Calculated properties

According to HSE, the H-H pair (H_i–H_i) in rutile (TiO2) (charge 0, spin 1, about C1 symmetry, nucleus: Ti with 6 O at 1.98 to 2.04 Å, with the most spin) (remark: hardly checked against measurements for such a metal; much of the isotropic part may be the PAW potential's error; the orbital term is left out, and may be large) has an isotropic HFCC of titanium-47 of 15.2 MHz.